Simulation summary

Compound; System; Functional; Remark; Result
aqueous complexation reaction [CdF(H2O)5]⁺ + F⁻ = [CdF2(H2O)4]⁰ + H2O; -; ωB97M-V/SMD//B3LYP-D4 with 12 explicit outer waters plus a DLPNO-CCSD(T) correction found without them; "the same calculation in ωB97M-V/SMD missed its lab check; the method's mean absolute error on like measurements is 2.3 log units"; log₁₀ K_bind (25 °C) -1.0
aqueous equilibrium [HfCl(H2O)7]³⁺ + Cl⁻ ⇌ [HfCl2(H2O)5]²⁺ + 2 H2O; -; ωB97M-V/SMD//B3LYP-D4 with no outer waters; "this method missed its lab check; the method's mean absolute error on like measurements is 8.1 log units"; "log₁₀ K_bind (25 °C) 8.0; standard-state reaction Gibbs free energy (25 °C) -45.8 kJ mol⁻¹"
displacement of 2 H2O from aqueous [In(H2O)6]³⁺ by one C2H7NO to form [In(C2H7NO)(H2O)4]³⁺; ligand, in any protonation state: ethanolamine; ωB97M-V/SMD//B3LYP-D4 with no outer waters; "this method missed its lab check; the method's mean absolute error on like measurements is 8.1 log units"; "log₁₀ K_bind (25 °C) 8.8; standard-state reaction Gibbs free energy (25 °C) -50.4 kJ mol⁻¹"
C2H3N3 binding to [In(H2O)6]³⁺ in water (giving [In(C2H3N3)(H2O)5]³⁺ + H2O); ligand, in any protonation state: 1,2,3-triazole; r²SCAN-D4/SMD//B3LYP-D4 with no outer waters; "the same calculation in ωB97M-V/SMD missed its lab check; the method's mean absolute error on like measurements is 8.8 log units"; log₁₀ K_bind (25 °C) 1.9
[Mn(H2O)6]²⁺ + SO4²⁻ = [Mn(SO4)(H2O)5] + H2O (aqueous); ligand, in any protonation state: sulfate; ωB97M-V/C-PCM//B3LYP-D4 with no outer waters; the same calculation in ωB97M-V/SMD missed its lab check; log₁₀ K_bind (25 °C) 16.2
reaction [Al(H2O)6]³⁺ + C2H4NO2⁻ ⇌ [Al(C2H5NO2)(OH)(H2O)4]²⁺ + H2O in aqueous solution; ligand, in any protonation state: glycinate; ωB97M-V/C-PCM//B3LYP-D4 with no outer waters; the same calculation in ωB97M-V/SMD missed its lab check; log₁₀ K_bind (25 °C) 29.6
the aqueous equilibrium [Fe(H2O)6]³⁺ + H2P2O7²⁻ ⇌ [Fe(H2P2O7)(H2O)4]⁺ + 2 H2O; ligand, in any protonation state: pyrophosphate; r²SCAN-D4/SMD//B3LYP-D4 with no outer waters; "the same calculation in ωB97M-V/SMD missed its lab check; the method's mean absolute error on like measurements is 8.8 log units"; log₁₀ K_bind (25 °C) 25.2
the aqueous equilibrium [Zn(H2O)6]²⁺ + C2O4²⁻ ⇌ [Zn(C2O4)(H2O)4] + 2 H2O; ligand, in any protonation state: oxalate; r²SCAN-D4/SMD//B3LYP-D4 with no outer waters; "the same calculation in ωB97M-V/SMD missed its lab check; the method's mean absolute error on like measurements is 8.8 log units"; log₁₀ K_bind (25 °C) 13.2
C3H4N2 binding to [Ga(H2O)6]³⁺ in water (giving [Ga(C3H4N2)(H2O)5]³⁺ + H2O); ligand, in any protonation state: pyrazole; PBE0-D3(BJ)/SMD//B3LYP-D4 with no outer waters; "the same calculation in ωB97M-V/SMD missed its lab check; the method's mean absolute error on like measurements is 8.8 log units"; log₁₀ K_bind (25 °C) 4.0
complexation equilibrium [Zn(H2O)6]²⁺ + I⁻ ⇌ [ZnI(H2O)5]⁺ + H2O in water; -; PBE0-D3(BJ)/SMD//B3LYP-D4 with no outer waters; "the same calculation in ωB97M-V/SMD missed its lab check; the method's mean absolute error on like measurements is 8.8 log units"; log₁₀ K_bind (25 °C) 4.0
aqueous-phase ligand exchange [Ag(H2O)4]⁺ + C3H2O4²⁻ → [Ag(C3H2O4)(H2O)]⁻ + 3 H2O; ligand, in any protonation state: malonate; ωB97M-V/SMD//B3LYP-D4 with 12 explicit outer waters; "this method missed its lab check; the method's mean absolute error on like measurements is 1.8 log units"; "log₁₀ K_bind (25 °C) -0.1; standard-state reaction Gibbs free energy (25 °C) 0.7 kJ mol⁻¹"
complex formation in water (C9H6NO⁻ + [In(H2O)6]³⁺ ⇌ [In(C9H6NO)(H2O)4]²⁺ + 2 H2O); ligand, in any protonation state: 8-hydroxyquinolinate; r²SCAN-D4/SMD//B3LYP-D4 with 12 explicit outer waters; "the same calculation in ωB97M-V/SMD missed its lab check; the method's mean absolute error on like measurements is 1.9 log units"; log₁₀ K_bind (25 °C) 14.3
aqueous complexation reaction [Ru(H2O)6]³⁺ + SO4²⁻ = [Ru(SO4)(H2O)5]⁺ + H2O; ligand, in any protonation state: sulfate; ωB97M-V/C-PCM//B3LYP-D4 with no outer waters; the same calculation in ωB97M-V/SMD missed its lab check; log₁₀ K_bind (25 °C) 33.7
[Zn(H2O)6]²⁺ + CH2N5⁻ = [Zn(CH2N5)(H2O)5]⁺ + H2O (aqueous); ligand, in any protonation state: 5-aminotetrazolate; r²SCAN-D4/SMD//B3LYP-D4 with 12 explicit outer waters; "the same calculation in ωB97M-V/SMD missed its lab check; the method's mean absolute error on like measurements is 1.9 log units"; log₁₀ K_bind (25 °C) 1.4
reaction [Ru(H2O)6]³⁺ + C3H5NO2S²⁻ ⇌ [Ru(C3H5NO2S)(H2O)3]⁺ + 3 H2O in aqueous solution; ligand, in any protonation state: L-cysteinate; ωB97M-V/SMD//B3LYP-D4 with no outer waters; "this method missed its lab check; the method's mean absolute error on like measurements is 8.1 log units"; "log₁₀ K_bind (25 °C) 60.3; standard-state reaction Gibbs free energy (25 °C) -344.5 kJ mol⁻¹"
the aqueous equilibrium [Co(H2O)6]²⁺ + C3H5NO2S²⁻ ⇌ [Co(C3H5NO2S)(H2O)3] + 3 H2O; ligand, in any protonation state: L-cysteinate; LC-ωPBE-D3(BJ)/SMD//B3LYP-D4 with no outer waters; "the same calculation in ωB97M-V/SMD missed its lab check; the method's mean absolute error on like measurements is 8.8 log units"; log₁₀ K_bind (25 °C) 30.3
reaction [Al(H2O)6]³⁺ + C7H3NO4²⁻ ⇌ [Al(C7H3NO4)(H2O)3]⁺ + 3 H2O in aqueous solution; ligand, in any protonation state: dipicolinate; ωB97M-V/C-PCM//B3LYP-D4 with no outer waters; the same calculation in ωB97M-V/SMD missed its lab check; log₁₀ K_bind (25 °C) 41.0
complexation equilibrium [Cu(H2O)6]²⁺ + C3H6NO3⁻ ⇌ [Cu(C3H6NO3)(H2O)4]⁺ + 2 H2O in water; ligand, in any protonation state: L-serinate; ωB97M-V/SMD//B3LYP-D4 with 12 explicit outer waters; "this method missed its lab check; the method's mean absolute error on like measurements is 1.8 log units"; "log₁₀ K_bind (25 °C) 10.7; standard-state reaction Gibbs free energy (25 °C) -61.2 kJ mol⁻¹"
reaction [Sc(H2O)7]³⁺ + C2O4²⁻ ⇌ [Sc(C2O4)(H2O)5]⁺ + 2 H2O in aqueous solution; ligand, in any protonation state: oxalate; r²SCAN-D4/SMD//B3LYP-D4 with no outer waters; "the same calculation in ωB97M-V/SMD missed its lab check; the method's mean absolute error on like measurements is 8.8 log units"; log₁₀ K_bind (25 °C) 22.2
F⁻ coordination to aqueous [PbF2(H2O)] forming [PbF3]⁻ with loss of H2O; -; r²SCAN-D4/SMD//B3LYP-D4 with 12 explicit outer waters; "the same calculation in ωB97M-V/SMD missed its lab check; the method's mean absolute error on like measurements is 1.9 log units"; log₁₀ K_bind (25 °C) 0.5
aqueous-phase ligand exchange [Ru(C2O4)(H2O)4]⁺ + C2O4²⁻ → [Ru(C2O4)2(H2O)2]⁻ + 2 H2O; ligand, in any protonation state: oxalate; r²SCAN-D4/SMD//B3LYP-D4 with 12 explicit outer waters; "the same calculation in ωB97M-V/SMD missed its lab check; the method's mean absolute error on like measurements is 1.9 log units"; log₁₀ K_bind (25 °C) 7.2
aqueous complexation reaction [VOCl(H2O)4]⁺ + Cl⁻ = [VOCl2(H2O)3]⁰ + H2O; -; ωB97M-V/C-PCM//B3LYP-D4 with no outer waters; the same calculation in ωB97M-V/SMD missed its lab check; log₁₀ K_bind (25 °C) 7.1
aqueous binding of C4H4O6²⁻ to [Ba(H2O)9]²⁺ yielding [Ba(C4H4O6)(H2O)7] + 2 H2O; ligand, in any protonation state: L-tartrate; ωB97M-V/C-PCM//B3LYP-D4 with no outer waters; the same calculation in ωB97M-V/SMD missed its lab check; log₁₀ K_bind (25 °C) 5.2
aqueous binding of C4H4O5²⁻ to [Co(H2O)6]²⁺ yielding [Co(C4H4O5)(H2O)3] + 3 H2O; ligand, in any protonation state: L-malate; ωB97M-V/SMD//B3LYP-D4 with 12 explicit outer waters; "this method missed its lab check; the method's mean absolute error on like measurements is 1.8 log units"; "log₁₀ K_bind (25 °C) 6.7; standard-state reaction Gibbs free energy (25 °C) -38.4 kJ mol⁻¹"
the aqueous equilibrium [In(C2H4NO2)(H2O)4]²⁺ + C2H4NO2⁻ ⇌ [In(C2H4NO2)2(H2O)2]⁺ + 2 H2O; ligand, in any protonation state: glycinate; LC-ωPBE-D3(BJ)/SMD//B3LYP-D4 with no outer waters; "the same calculation in ωB97M-V/SMD missed its lab check; the method's mean absolute error on like measurements is 8.8 log units"; log₁₀ K_bind (25 °C) 17.6
reaction [CoF5(H2O)]²⁻ + F⁻ ⇌ [CoF6]³⁻ + H2O in aqueous solution; -; r²SCAN-D4/SMD//B3LYP-D4 with no outer waters; "the same calculation in ωB97M-V/SMD missed its lab check; the method's mean absolute error on like measurements is 8.8 log units; a species may have a lower form"; log₁₀ K_bind (25 °C) 5.1
[Zn(H2O)6]²⁺ + H2NSO3⁻ = [Zn(H2NSO3)(H2O)5]⁺ + H2O (aqueous); ligand, in any protonation state: sulfamate; ωB97M-V/SMD//B3LYP-D4 with 12 explicit outer waters; "this method missed its lab check; the method's mean absolute error on like measurements is 1.8 log units; a structure keeps a stray imaginary mode"; "log₁₀ K_bind (25 °C) 1.7; standard-state reaction Gibbs free energy (25 °C) -9.7 kJ mol⁻¹"
aqueous complexation reaction [AuBr2(H2O)2]⁺ + Br⁻ = [AuBr3(H2O)]⁰ + H2O; -; DLPNO-CCSD(T)/CBS//B3LYP-D4 plus ωB97M-V/SMD solvation with no outer waters; "the same calculation in ωB97M-V/SMD missed its lab check; the method's mean absolute error on like measurements is 9.5 log units"; log₁₀ K_bind (25 °C) 20.8
the aqueous equilibrium [Ga(H2O)6]³⁺ + C6H5N3 ⇌ [Ga(C6H5N3)(H2O)5]³⁺ + H2O; ligand, in any protonation state: benzotriazole; r²SCAN-D4/SMD//B3LYP-D4 with no outer waters; "the same calculation in ωB97M-V/SMD missed its lab check; the method's mean absolute error on like measurements is 8.8 log units"; log₁₀ K_bind (25 °C) 0.9
the aqueous equilibrium [Zn(H2O)6]²⁺ + CH3O3S⁻ ⇌ [Zn(CH3O3S)(H2O)5]⁺ + H2O; ligand, in any protonation state: methanesulfonate; ωB97M-V/C-PCM//B3LYP-D4 with no outer waters; the same calculation in ωB97M-V/SMD missed its lab check; log₁₀ K_bind (25 °C) 4.9
complex formation equilibrium C2H4N4 + [Co(H2O)6]²⁺ ⇌ [Co(C2H4N4)(H2O)5]²⁺ + H2O in aqueous medium; ligand, in any protonation state: 3-amino-1,2,4-triazole; PBE0-D3(BJ)/SMD//B3LYP-D4 with 12 explicit outer waters; "the same calculation in ωB97M-V/SMD missed its lab check; the method's mean absolute error on like measurements is 2.2 log units"; log₁₀ K_bind (25 °C) 4.7
conversion of [Fe(CN)3(H2O)3] to [Fe(CN)4(H2O)2]⁻ in water by uptake of one CN⁻ anion and loss of H2O; ligand, in any protonation state: cyanide; r²SCAN-D4/SMD//B3LYP-D4 with 12 explicit outer waters; "the same calculation in ωB97M-V/SMD missed its lab check; the method's mean absolute error on like measurements is 1.9 log units"; log₁₀ K_bind (25 °C) 9.8